DFT results

w-aluminium nitride, Al on the N site, lowest-energy configuration for each charge state by HSE06 (remark: not checked against measurements) → lowest principal value of the force dipole tensor at defect charge q = +1, Fermi level at the top of the valence band (positive when it dilates the crystal) 21.1 eV, P2 (principal elastic dipole components ordered P1 ≤ P2 ≤ P3, positive = expansive), q = +1, EF = E_VBM 21.1 eV, largest principal elastic dipole component, q = +1, Fermi level referenced to and set at the VBM (positive sign for lattice dilation) 28.3 eV
zincite (zinc monoxide), Zn-site Ru, lowest-energy configuration for each charge state by HSE06 (remark: not checked against measurements) → lowest principal value of the force dipole tensor at defect charge q = +1, Fermi level at the top of the valence band (positive when it dilates the crystal) 6.4 eV, P2 (principal elastic dipole components ordered P1 ≤ P2 ≤ P3, positive = expansive), q = +1, EF = E_VBM 7.7 eV, largest principal elastic dipole component, q = +1, Fermi level referenced to and set at the VBM (positive sign for lattice dilation) 7.7 eV
α-quartz SiO2 [P3221], interstitial B, in the lowest form on its migration path by r2SCAN (remark: a rival form or path lies close; not checked against measurements) → lowest principal value of the force dipole tensor at defect charge q = +3, Fermi level at the top of the valence band (positive when it dilates the crystal) -2.9 eV, P2 (principal elastic dipole components ordered P1 ≤ P2 ≤ P3, positive = expansive), q = +3, EF = E_VBM -1.3 eV, largest principal elastic dipole component, q = +3, Fermi level referenced to and set at the VBM (positive sign for lattice dilation) -0.7 eV
monoclinic hafnium(IV) oxide [P2_1/c, No. 14], C-Si pair (C_O–Si_Hf), lowest-energy configuration for each charge state by HSE06 (remark: the supercell may bias an open shell's anisotropy; not checked against measurements) → lowest principal value of the force dipole tensor at defect charge q = +3, Fermi level at the top of the valence band (positive when it dilates the crystal) -3.4 eV, P2 (principal elastic dipole components ordered P1 ≤ P2 ≤ P3, positive = expansive), q = +3, EF = E_VBM 1.3 eV, largest principal elastic dipole component, q = +3, Fermi level referenced to and set at the VBM (positive sign for lattice dilation) 8.5 eV